Calculated properties

## amorphous indium gallium zinc oxide with an atomic ratio of In:Ga:Zn = 3:1:2, O atom (neighbours Zn at 1.99 Å (which has 4 O), In at 2.14 Å (6 O), In at 2.23 Å (6 O), In at 2.25 Å (5 O)), quenched sample no. 5, free of defects, convolved with a 1 eV broadening function, energies calibrated on the observed peak of ZnO
LAK with a full core hole on r²SCAN geometries results
remark: such values missed their lab check; a learned potential made the glass
O K-edge absorption onset at a cross section of 0.25 Mb: 531.54 eV
centroid energy of the O K-edge absorption spectrum between 528 and 548 eV: 538.48 eV
energy position of peak 1 of 3 in the O K-edge X-ray absorption near-edge structure: 533.1 eV
hν at the 2nd of 3 O K-edge absorption maxima: 538.0 eV
photon energy at the 3rd of 3 O K-edge absorption maxima: 546.5 eV

## hexagonal Ti3SiC2 [P63/mmc, No. 194], Ag_C defect
PBEsol on r²SCAN geometries results
remark: not checked against measurements
Ag impurity formation energy, referenced to bulk Ag and diamond: 6.34 eV

## rock salt MgO, Na_Mg-Ti_Mg complex, lowest-energy configuration for each charge state
r2SCAN meta-GGA results
remark: not checked against measurements
relaxation volume of the defect with charge 0: 5.9 Å3

## fluorinated hexagonal wurtzite (P6_3mc) ZnO(10-10) with 11.9 F/nm², ligand transfer F* + BCl3 → Cl* + BFCl2, which hands Cl to a top Zn atom (originally bonded to 4 F and 1 O; already with 1 Cl in place of as many F), surface area of 1.34 nm² per cell
rev-vdW-DF2//r²SCAN+rVV10 results
remark: r2SCAN+rVV10 missed its lab check on barriers; a barrierless path may exist; a more strongly bound state lies off this path; the saddle covers only part of the step; the surface is metastable, as it has a lower form
overall activation energy with desorption included, taken as the largest climb from any state to a later one: 0.28 eV

## an O vacancy holding one H in amorphous In-Hf-Zn oxide (In:Hf:Zn = 3:1:2)
DD-PBE0 results
remark: a learned potential made the glass; not checked against measurements; leaves out levels buried in the valence band; some of its traps are shallow in r2SCAN, and may ionise in a larger cell
standard deviation among sites of the filled Kohn-Sham defect level, charge state -1: 0.43 eV

## beta-Si3N4, B_Si-C_N complex, N site with Si coordination number 3 and average bond distance 1.73 Å, supercell moment 0 μB for charge 0, 1 μB for charge -1
HISS + one-dimensional multiphonon theory with HSE06 coupling results
remark: from an extrapolated curve; depends on where the coupling is taken; such values missed their lab check badly, and real capture can be far faster
σn (direct multiphonon, 300 K, q = 0): 1.1e-14 cm²

## amorphous indium gallium zinc oxide with an atomic ratio of In:Ga:Zn = 1:1:4, O atom (bonded to 2 Ga and 2 Zn; to 2 Ga and 1 Zn without the defect; 3.76 Å from the defect) at interstitial H (charge +1; as a hydroxyl; nearest metals Zn at 2.3 Å, Ga at 2.4 Å, Zn at 2.5 Å, Ga at 2.6 Å and Zn at 3.1 Å)
LAK on r²SCAN geometries results
remark: such values missed their lab check; a learned potential made the glass; includes a lasting rearrangement of the glass
¹⁷O quadrupolar coupling constant C_Q: 4.14 MHz

## the reaction CH3CH2OH* → CH2CH2OH* + H* on Mo(110) precovered with 1.7 PhEt per nm², 1.75 nm² cell, PhEt: ethylbenzene
rev-vdW-DF2 results
remark: not checked against measurements; the search may have missed a lower arrangement of the layer
reaction energy at infinite separation of the adsorbed species: -0.48 eV

## one sulfur atom introduced into the amorphous Ti37Al27C36 structure, mean over cells, migration-limiting transition state of the easiest endless route
r2SCAN meta-GGA results
remark: a learned potential made the glass
minimum S–host separation: 2.29 Å
S coordination number: 5.7

## bond-breaking step CH3CH2I* → CH3CHI* + H* on oxygen-precovered ruthenium (0001), 9.8 O nm⁻², in-plane cell area 1.02 nm²
harmonic transition-state theory on r²SCAN+rVV10//rev-vdW-DF2 results
remark: the same calculation in rev-vdW-DF2 missed its lab check on clean surfaces' barriers; the layer rearranges into a higher form than its reference, and a lower one may exist
log10 of the forward rate coefficient in s⁻¹ at 200 °C: -0.2
log10 of the forward rate coefficient in s⁻¹ at 300 °C: 1.9
log10 of the forward rate coefficient in s⁻¹ at 400 °C: 3.5
log10 of the reverse rate coefficient in s⁻¹ per surface site at 300 °C, for unit coverages of the reacting species: 5.2

## monoclinic ZrO2 [P21/c, No. 14], Ag_Zr defect, total magnetic moment 0 μB for q = +1 and 1 μB for q = 0
r2SCAN meta-GGA results
remark: the same atoms are lower as another defect; the spin is unsure; one charge is never the lowest (negative U); one vibration describes it poorly; such values missed their lab check
effective harmonic phonon energy of the q = +1 potential energy curve in the +1/0 configuration coordinate diagram: 80 meV
Huang–Rhys factor on the q = 0 potential energy surface, starting from the q = +1 structure: 49
effective harmonic phonon energy of the q = 0 potential energy curve in the +1/0 configuration coordinate diagram: 29 meV

## gas-phase dissociative ionization e⁻ + InBr3(NCMe) → InBr3⁺ + MeCN + 2 e⁻, NCMe: acetonitrile
CCSD(T)//ωB97X-D3(BJ) results
remark: not checked against measurements
0 K thermochemical limit for the reaction: 11.14 eV

## W/o-ZrO2/W stack in short circuit ((001)-oriented Pca2_1 film, (110)-oriented metal), 8 cation planes thick, bcc W strained to fit the film, abrupt single-domain model, polarization counted from cubic fluorite, with 1/2 O removed and 1/2 N added for each outermost cation at its top interface, polarized away from the top interface
TASK on r²SCAN+rVV10 geometries results
remark: the same calculation in HSE06 missed its lab check
electron Schottky barrier height with polarization pointing away from the interface: 1.77 eV
electron barrier Φe at the interface with positive bound polarization charge: 2.24 eV
EF − EV at the interface that the polarisation points away from: 3.35 eV
depth of the valence-band maximum below the electrode Fermi level (P toward the interface): 2.88 eV

## α-quartz SiO2 [P3221], Mg on Si's site next to P on Si's site, in its lowest form at each charge
HSE06 hybrid DFT results
remark: the supercell may bias an open shell's anisotropy; its two charges lie on unlike sites or axes; not checked against measurements
ε(0/-1) − E_VBM at ΔV/V = -1.5% (hydrostatic): 2.187 eV
ε(0/-1) − E_VBM at ΔV/V = +1.5% (hydrostatic): 2.180 eV
(0/-1) charge transition level above the VBM at -2% biaxial strain in the (001) plane: 2.208 eV
(0/-1) charge transition level above the VBM at +2% biaxial strain in the (001) plane: 2.145 eV
defect level E(0/-1) − Ev in the most stable orientation, uniaxially stressed along [100] to -1% strain: 2.185 eV
defect level E(0/-1) − Ev in the most stable orientation, uniaxially stressed along [100] to +1% strain: 2.163 eV

## Si(111), with one Cl on each top Si atom, recoil ejection of Si from the surface, kick along the outward normal to the Si atom, which has 4 Si-Si bonds to the surface and lies 2.83 Å below the highest atom, 1.15 nm² cell at 0 K, one trajectory after a recoil of 14.1 eV
r²SCAN molecular dynamics results
potential energy change at 5.56 fs: 1.25 eV
potential energy change at 11.5 fs: 3.02 eV
potential energy change at 16.82 fs: 4.48 eV
potential energy change at 23.93 fs: 6.59 eV
potential energy change at 32.14 fs: 7.53 eV
potential energy change at 39.62 fs: 7.73 eV

## fluorinated monoclinic HfO2(001), with 7.6 bridging F per nm², intact adsorbed N2O, coverage 0.95 per nm²
r²SCAN on r²SCAN+rVV10 geometries results
remark: one of several forms of this termination; the surface is metastable, as it has a lower form
change in vacuum level on adsorption (after minus before): -0.39 eV

## gaseous RuOF3I
ωB97X-D3(BJ) results
magnitude of the dipole moment: 2.72 D

## Si0.5Ge0.5(100)-(2×1), with one H on each dimer atom, then modified (added HF: 4.9 per nm²), recoil ejection of SiF3 from the surface, kick along the outward normal to the group SiF3 as a whole, which has 1 Si-Ge bond to the surface and whose Si lies 1.44 Å below the highest atom, 1.22 nm² cell at 0 K
r2SCAN meta-GGA results
remark: Bader's method divides the host's own bonds unreliably
pre-kick Bader charge of the kicked Si: 2.45 e
mean Bader charge ⟨q_Ge⟩ of its bonding partners before the recoil: 0.42 e

## OH on S's site in free-standing monolayer SnS (puckered)
rev-vdW-DF2 results
remark: one charge is never the lowest in HSE06 (negative U); such values missed their lab check
(0/+1) thermodynamic transition level above the valence band edge: 1.14 eV
(0/+1) thermodynamic transition level below the conduction band edge: 0.37 eV
(+1/0) charge transition level relative to the vacuum level: -3.66 eV
(-1/0) thermodynamic transition level above the valence band edge: 1.03 eV
(-1/0) thermodynamic transition level below the conduction band edge: 0.47 eV
(0/-1) charge transition level relative to the vacuum level: -3.76 eV

## otherwise clean (110)-oriented InP surface, reaction H2(g) + CH3* → H* + CH4(g) (exchange with a surface group; the molecule's H atom bonds to the surface group's C atom, and the rest of the molecule stays on the surface) at a surface In atom, neighbouring P atom carrying H, lateral cell area 1.47 nm²
rev-vdW-DF2//r²SCAN+rVV10 results
remark: not checked against measurements
adsorption energy before reaction (negative if bound): -0.07 eV
energy of reaction between isolated reactants and isolated products: -0.08 eV
reaction energy from separated reactants to adsorbed products, before desorption: -0.26 eV
ΔE_des of the gaseous product: 0.18 eV

## Zn-substituted polar orthorhombic Hf0.5Zr0.5O2 with Zn on 3.12% of cation sites and 1.56% of the O sites vacant to compensate it, (001) film, biaxial strain ε = -2%, one Zr16Hf15ZnO63 quasirandom cell, lowest-lying unconstrained +P to −P path found, 32 f.u.
r2SCAN meta-GGA results
remark: not checked against measurements; the path passes a structure below both polar states
energy barrier for polarization reversal: 29.2 meV per formula unit

## substrate-free HfO2 film 6 cation layers thick, cut parallel to the (-111) plane of the monoclinic P21/c crystal, with 2 H2O taken up on each face, doped with 1 Ti for Hf per 44 Å² cell, dopants in the second cation layer
r²SCAN+rVV10 results
remark: this method missed its lab check
segregation energy relative to the slab center (negative = favorable): -0.017 eV per Ti

## GaN(0001) with Cl:Ga(top) = 3:4, ligand transfer Cl* + Hacac → acac* + HCl, which hands acac to a top Ga atom (originally bonded to 3 N and 2 Cl), surface area of 1.05 nm² per cell
r²SCAN+rVV10 results
remark: this method missed its lab check on barriers; a higher saddle may lie on the way; includes a rearrangement after desorption; other bonds change too; the polar slab has an unscreened field
overall activation energy with desorption included, taken as the largest climb from any state to a later one: 0.84 eV

## gaseous TeMePh, name: methyl(phenyl)tellurium
ωB97M-V//ωB97X-D3(BJ) results
remark: the ion is at best metastable
Te 5p contribution to the orbital occupied by the extra electron in the fragmented anion: 87 %
C 2p contribution to the orbital occupied by the extra electron in the fragmented anion: 11 %
RMS orbital radius r_rms of the additional electron in the fragmented negative ion: 2.1 Å

## α-Al2O3 [R-3c], Si on Al's site next to interstitial O, charge 0, spin 1/2, about C1 symmetry, nucleus: O with 1 Si at 1.70 Å and 3 Al at 1.90 to 2.02 Å, 2.08 Å from the atom with the most spin
HSE06 hybrid DFT results
remark: this charge is never the stable one
¹⁷O Fermi contact term: -41.7 MHz
anisotropic ¹⁷O hyperfine coupling constant b (A∥ = a + 2b): -7.48 MHz
nuclear quadrupole coupling constant of ¹⁷O: 2.22 MHz
η_EFG: 0.85
Voronoi atomic spin population ρ: 0.042 electrons
s-orbital spin population in the atom's PAW sphere: 0.005 electrons

## clean Au(111) single-crystal surface, ordered monolayer of the phosphonic acid C11H25O4P (R-PO(OH)2 → RPO3H* + ½ H2, R = 11-hydroxyundecyl), coverage 3.92 molecules nm⁻², 2 per surface cell
optB88-vdW on rev-vdW-DF2 geometries results
remark: not checked against measurements; without the herringbone reconstruction
energy change per molecule on reaction of the gas with the uncoated surface (negative if energy is released): -1.79 eV

## amorphous In-Ga oxide (In:Ga = 2:1), O atom (bonded to 3 In at 2.10 to 2.19 Å), defect-free, quenched sample 4
r2SCAN meta-GGA results
remark: such values missed their lab check; a learned potential made the glass
¹⁷O quadrupolar coupling constant C_Q: 4.61 MHz
quadrupolar asymmetry: 0.55

## hafnon (HfSiO4), La_Hf defect, total magnetic moment 2 μB for q = +1 and 1 μB for q = 0
r2SCAN meta-GGA results
remark: less sure for a partly filled level; one charge would lose its carrier to a band; depends on the cell's size; such energies were too low in their lab check
Eem^vert (e⁻ capture, initial q = +1): 5.78 eV
vertical valence-band-to-defect transition energy, initial charge +1: 0.22 eV

## a free-standing (100) film of 6 cation layers cut from rutile (P42/mnm) TiO2, 2×2 cell, with 1 × (3 O replaced by 2 N) on each face per 54 Å² cell
LDA on r²SCAN+rVV10 geometries results
remark: not checked against measurements; these methods wrongly put other TiO2 phases below rutile
energy relative to bulk rutile (P42/mnm) and free NH3 and H2O at 0 K: 709.7 meV per cation

## the gas-phase dissociative ionization e⁻ + BMe2Ph → BMe2 + Ph⁺ + 2 e⁻
PBE0-D3(BJ)//ωB97X-D3(BJ) results
remark: not checked against measurements
0 K thermochemical limit for the reaction: 13.07 eV

## (110) surface of GaAs with one OH group bonded to each outermost gallium and one hydrogen atom to each outermost arsenic, band of the Mo-Cl stretch of Cl bonded to Mo (mixed with the skeletal bend at Mo bonded to Cl and three O; one mode per cell) at the reacting site after the step O-H* + MoO2Cl2 → O-MoO2Cl* + HCl, in-plane cell area of 1.4 nm²
rev-vdW-DF2 results
remark: the product may have lower forms
harmonic frequency ω: 432 cm^-1

## the gas-phase ion-pair formation e⁻ + SeCl(NEt2) → Se(NEt2)⁺ + Cl⁻ + e⁻
CCSD(T)//ωB97X-D3(BJ) results
remark: not checked against measurements
0 K thermochemical limit for the reaction: 6.39 eV